Calculated properties

We ran r2SCAN on an O atom (bonded to 1 In and 2 Ga; 3.63 Å from the defect) at interstitial H (charge +1; as a hydroxyl; nearest metals Ga at 2.4 Å, Ga at 2.7 Å, In at 2.8 Å, In at 2.8 Å and In at 2.8 Å) in indium gallium oxide (amorphous, 1 In per 1 Ga) (remark: not checked against measurements; a learned potential made the glass; without the cell's charged background, about 0.2 eV higher per unit of positive charge; with the core hole its sign may differ) and found that its initial-state O 1s binding-energy shift (relative to its element's mean in the defect-free film) is -0.33 eV and its initial-state O 1s binding-energy shift (relative to the same atom without the defect) is 0.15 eV.
We ran r2SCAN on magnesium interstitial in amorphous W$_4$N (starting positions at the largest voids, after relaxation, mean over sites) (remark: a learned potential made the glass) and found that its Bader charge of Mg (at the easiest hop's saddle) is 1.59 e, its Bader volume of Mg (at the easiest hop's saddle) is 5.0 Å³, its magnetic moment of Mg (at the easiest hop's saddle) is 0 μB and its distance from Mg to its nearest atom (at the easiest hop's saddle) is 2.01 Å.
When the reaction O-Sn(tBu)(NMe2)2* + H2O → O-Sn(tBu)(NMe2)(OH)* + HNMe2 (co-reactant's ligand exchange; following O-H* + Sn(tBu)(NMe2)3 → O-Sn(tBu)(NMe2)2* + HNMe2; the grafted Sn is bonded to one O of the surface) on α-cristobalite SiO$_2$(101) slab with 4.9 single Si–OH groups per square nanometer of surface (1.63 nm² supercell) is calculated with r2SCAN+rVV10 (remark: so low a frequency is only rough), the lower bound on the transition state's imaginary frequency is 99 cm-1.
We ran r2SCAN on HSE06 geometries on the Al$_{Sn}$-Ga$_{Sn}$ associate in rutile SnO$_2$ (-1 charge state, S = 1/2, symmetry close to Cs) and found that its net spin on all the Al atoms is -0.01 electrons, its net spin on all the Ga atoms is -0.01 electrons, its net spin on all the O atoms is 1.03 electrons and its net spin on all the Sn atoms is -0.01 electrons.
We ran r2SCAN on an O vacancy with added H near the interface of orthorhombic Hf0.5Zr0.5O2(100) on amorphous Al2O3 (0.0 Å into the amorphous Al2O3 from interface 1) (remark: one site in one model; a metastable level in HSE06; the same calculation in HSE06 missed its lab check) and found that its transition level above valence band of orthorhombic Hf0.5Zr0.5O2 (+1/0) is 4.32 eV and its transition level above valence band of orthorhombic Hf0.5Zr0.5O2 (0/-1) is 4.28 eV.
When the reaction SiH2I2* → SiHI2* + H* on Co/Si-terminated CoSi(100) precovered with 0.6 iPr-dad per nm² (1.56 nm² cell, iPr-dad: 1,4-diisopropyl-1,4-diazabutadiene) is calculated with harmonic transition-state theory on r2SCAN+rVV10//rev-vdW-DF2 (remark: the same calculation in rev-vdW-DF2 missed its lab check on clean surfaces' barriers; an adsorbed state may be short-lived; it may split as it lands; the slab's lower magnetic state isn't used), the log10 of the forward rate constant in s⁻¹ (200 °C) is 11.0, the log10 of the forward rate constant in s⁻¹ (300 °C) is 11.4 and the log10 of the forward rate constant in s⁻¹ (400 °C) is 11.7.
We ran r2SCAN+rVV10 on the surface obtained from bare rutile GeO$_2$(110) by removing 0.9 O per nm² and incorporating 2 Cl for every O lost (1.07 nm² surface cell) (remark: from a provisional projection; sensitive to the slab's thickness) and found that its mean Cl-Ge ICOHP (added Cl bonded to 1 Ge) is -6.74 eV and its mean Cl-Ge bond order ICOBI (added Cl bonded to 1 Ge) is 0.83.
We ran r2SCAN+rVV10 on a shorted capacitor of tetragonal (P4mm) KNbO3 (001) between Ni-ended NiAl(001) electrodes (16 cation planes thick, ending in NbO2 below and KO above, CsCl-type NiAl strained to fit the film, abrupt single-domain model, polarized toward the top interface, at the interface that the polarization points toward) (remark: not checked against measurements) and found that its distance from the film's outermost cations to the electrode's first plane is 2.35 Å, its buckling of the electrode's first plane is 0.34 Å, its Bader charge of the nearer half of the electrode is 0.69 e/nm², its mean Bader charge of the film's outermost O is -1.16 e and its greatest height of the film's O beyond its outermost cations is 0.18 Å.
We ran ωB97M-V/SMD//B3LYP-D4 with 12 explicit outer waters and a learned potential's vibrations on the aqueous conversion of [Ca(C6H5O7)(OH)(H2O)3]²⁻ (capped octahedral, singlet, ligand bound by 1 alcohol OH and 2 carboxyl O, protonated at coordinated alcohol O) to [Ca(C6H5O7)(OH)(H2O)3]²⁻ (capped trigonal prismatic, singlet, ligand bound by 1 alcohol OH and 2 carboxyl O, protonated at coordinated alcohol O) (ligand, in any protonation state: citrate) (remark: not checked against measurements; unsure by about 10 kJ/mol) and found that its standard Gibbs energy change at 25 °C is 19.0 kJ/mol.
When the reaction CCHCH2CCCHCHC* → CCH2CHC* + CCHCHC* on Rh(211) precovered with 5.6 O per nm² (1.07 nm² cell) is calculated with optB88-vdW//rev-vdW-DF2 (remark: the same calculation in rev-vdW-DF2 missed its lab check on clean surfaces' barriers; the layer rearranges into a higher form than its reference, and a lower one may exist; the barrier may be too high, as the path starts above the reactants' lowest state; the saddle has no imaginary mode on a rigid slab; the surface itself rearranges; the search may have missed a lower arrangement of the layer), the reverse activation barrier from the separately adsorbed products is 1.42 eV.
When one F atom on free-standing monolayer 1H-MoS2 with one S vacancy in the upper face is calculated with rev-vdW-DF2 on r2SCAN+rVV10 geometries (remark: barely checked against measurements), the binding energy (at its deepest site, against the free atom, positive if bound) is 4.44 eV, the energy relative to ½ F2 (at its deepest site) is -3.26 eV and the energy relative to an adatom on the pristine sheet (at its deepest site) is -2.71 eV.
When H_i in a-In-Si-Zn-O (In:Si:Zn = 3:1:2) is calculated with r2SCAN (remark: a learned potential made the glass; not checked against measurements; in r2SCAN it would probably ionise first at some sites), the standard deviation over sites of the lowest single-hop barrier (charge -1, H moves among the metals) is 0.45 eV.
When Mg-substituted SrZrO$_3$ perovskite (1 Mg replacing Zr, 1 O vacancy, 8-f.u. cell) (minimum-energy configuration among those sampled, fully optimized, P1 symmetry, a ≤ b ≤ c in pseudocubic notation, monodomain, clamped-cell response at 0 K) is calculated with PBEsol (remark: not checked against measurements; the cell is polar, so this may be a frozen ferroelectric's response), the permittivity between fields of ±1 MV/cm (along b) is 35.2, the polarization induced by 1 MV/cm (along b, in the stiffer sense) is 3.01 μC/cm², the energy density stored at 1 MV/cm (along b, in the stiffer sense) is 1.50 J/cm³, the polarization induced by 1 MV/cm (along b, in the softer sense) is 3.05 μC/cm² and the energy density stored at 1 MV/cm (along b, in the softer sense) is 1.53 J/cm³.
We ran r2SCAN-D4//ωB97X-D3(BJ) on the gas-phase dissociative ionization e⁻ + Hf(vinyl)(NMe2)3 → Hf(NMe2)3 + C2H3⁺ + 2 e⁻ (remark: not checked against measurements) and found that its thermochemical threshold energy at 0 K is 12.39 eV.
We ran r2SCAN on a pair of substitutional rhodium (replacing copper) and interstitial nitrogen atoms in cubic Cu in Fm$\bar{3}$m, no. 225 (108-site supercell, pair separation 3.09 Å, 3 common host neighbors, N coordinated by 6 Cu) and found that its shortest N-Cu distance is 1.91 Å.
When the Sc$_{Hf}$ defect in orthorhombic HfO$_2$ in Pca2$_1$, no. 29 (charge 0, spin 1/2, about C1 symmetry, nucleus: O with 3 Hf at 2.10 to 2.19 Å and 1 Sc at 2.31 Å, 2.77 Å from the atom with the most spin) is calculated with HSE06 (remark: a lower, rearranged state exists; the electron may be partly the host's own), the net p spin on the atom (in its PAW sphere) is 0.019 electrons.
We ran r2SCAN on vacancy-assisted La migration in cubic Ni$_3$Si in Pm$\bar{3}$m, no. 221 (replacing nickel, with a nickel-site vacancy as its partner) and found that its Bader charge of La (at the transition state) is 0.95 e, its magnetic moment of La (at the transition state) is 0 μB, its relaxation volume (at the transition state) is 18.3 Å³, its shortest La-Ni distance (at the transition state) is 2.25 Å and its shortest La-Si distance (at the transition state) is 2.84 Å.
We ran r2SCAN on HSE06 geometries on the Al$_{Zr}$-La$_{Zr}$ associate in ordered Hf$_{0.5}$Zr$_{0.5}$O$_2$ in Pc, no. 7 (polar orthorhombic phase, Hf and Zr in alternate (001) planes, charge -1, spin 1/2, about C1 symmetry, nucleus: Hf with 7 O at 2.05 to 2.21 Å, 2.21 Å from the atom with the most spin) (remark: this charge is never the stable one; the isotropic part lacks core polarization) and found that its isotropic ¹⁷⁷Hf hyperfine coupling a is -21.3 MHz and its axial ¹⁷⁷Hf hyperfine coupling b (A∥ = a + 2b) is -0.64 MHz.
We ran ωB97M-V//ωB97X-D3(BJ) on the gas-phase dissociation LaCl2(NEt2)⁻ → LaCl2⁻ + NEt2 (remark: not checked against measurements) and found that its dissociation energy at 0 K is 3.37 eV.
We ran rev-vdW-DF2 on the reaction MoF2* → MoF* + F* on Si-terminated Mo5Si3(110) (remark: this method missed its lab check; no saddle, as the path falls straight to the products) and found that its energy of the proposed path's top above the adsorbed reactant is 0.04 eV.
When As at the Σ3 (111)[1$\bar{1}$0] symmetric tilt grain boundary of bcc Mo (1 solute atom per 0.69 nm²) is calculated with r2SCAN (remark: only its sign was checked against measurements), the Rice-Wang change in the work of separation per solute atom (negative if embrittling) (solute at its most stable site on either fracture surface) is -1.58 eV and the change in the work of separation per area (solute at its most stable site on either fracture surface) is -0.37 J/m².
We ran PBEsol on polar orthorhombic (Pca21) Hf0.5Zr0.5O2 with Ce on 12.5% of the cation sites (clamped to the polar phase's (001) plane at +2% biaxial strain, in its own lowest orientation, one quasi-random Hf14Zr14Ce4O64 cell) (remark: not checked against measurements) and found that its shortest edge of the pseudocubic cell is 5.024 Å, its middle edge of the pseudocubic cell is 5.189 Å and its longest edge of the pseudocubic cell is 5.383 Å.
When the GeF$_3$-NHGe(OH)$_3$ + OH⁻ reaction in water (Ge–N cleavage, cluster model of an oxidized Ge nitride surface) (3 extra explicit H2O, [etchant] = 1 M, associative pathway) is calculated with r2SCAN-D4/SMD//B3LYP-D4 (remark: this method missed its lab check; the change with temperature is unreliable), the log10 of the Eyring rate per bond in s⁻¹ (80 °C, 1 mol/L of etchant) is 8.7.
We ran RPBE//rev-vdW-DF2 on the reaction MoH2Cp2* → MoH2(cyclo[CCHCHCHCH])(Cp)* + H* on Si-terminated tetragonal MoSi2(112) precovered with 4.8 CH3 per nm² (surface cell area 1.65 nm²) (remark: it binds differently on the clean surface) and found that its energy of the transition state less that on the clean surface, both relative to the gas is 2.10 eV.